Calculations on the (010) facet of orthorhombic CdHg2STe2 (space group Cmc21) (7.7 Å thick film) with hybrid DFT (HSE06) yield a surface energy per unit area of 0.16 J m⁻². With r2SCAN+SOC, we obtain for a Ba-for-Y substitution (BaY) (site 1 of 2) in monoclinic Y6PAs5 (space group C2/m) (1/18 substitution) (remark: doubtful: it includes the strain energy of another functional's geometry) a substitutional energy of 2.46 eV. Calculations on the (010) facet of orthorhombic Hg2ZnS3 (space group Cmc21) (7.0 Å thick film) with optB88-vdW (remark: doubtful: it includes the strain energy of another functional's geometry) yield a surface energy per unit area of 0.39 J m⁻². With r2SCAN+SOC, we obtain for a B-for-C substitution (BC) in rhombohedral Hf2CSb (space group R-3m) (1/7 substitution) (remark: doubtful: it includes the strain energy of another functional's geometry) a substitutional energy of 0.52 eV. Calculations on orthorhombic Mn6Rh5Pd (space group Cmmm) with MACE-MPA-0 (machine-learned potential) yield an isotropic shear modulus μ (Hill approximation) of 70.24 GPa, a Young's modulus E in the Hill approximation of 186.8 GPa, a ν_VRH of 0.330, an aggregate compressional wave velocity VP of 5.490 km/s, an aggregate shear-wave velocity VS of 2.769 km/s and a θD from the mean sound velocity of 380.3 K. With DFT (r2SCAN), we obtain for a thin film exposing the (100) face of PdAg3 (film thickness ca. 12 Å, {0001} surface in the underlying hexagonal setting) a vacuum work function of 4.57 eV. With DFT (PBEsol), we obtain for the (110) facet of L21 HfNi2Al (6.4 Å thick film) a surface energy per unit area of 1.96 J m⁻². As measured, bulk Si (Fd-3m) has a smallest direct gap of 3.48 eV. Calculations on the (110) facet of monoclinic Si (space group P21/m) (slab thickness 9.7 Å, H-passivated) with DFT-LDA yield a calculated smallest direct gap of 1.352 eV. Calculations on monoclinic Si4CGe3 (space group Cm) with DFT (PBEsol) yield a DOS near EF (about ±0.4 eV) of 0.118 states/eV per atom, an isotropic shear modulus μ (Hill approximation) of 58.98 GPa, a Young's modulus E in the Hill approximation of 146.7 GPa, a ν_VRH of 0.244, an empirical-model Hv of 8.905 GPa and an aggregate compressional wave velocity VP of 6.659 km/s. With DFT (PBEsol), we obtain for the (001) facet of rocksalt TaC (8.9 Å thick film) a DOS near EF (about ±0.2 eV) of 0.307 states/eV per atom. With hybrid DFT (HSE06), we obtain for the (110) surface of RhPd8 (space group I4/mmm) (5.8 Å film) (remark: doubtful: it includes the strain energy of another functional's geometry) a surface energy per unit area of 1.43 J m⁻². With hybrid DFT (HSE06), we obtain for tetragonal Cu5Zn4Sn (space group P4/mmm) a calculated band-gap energy of 0.00 eV.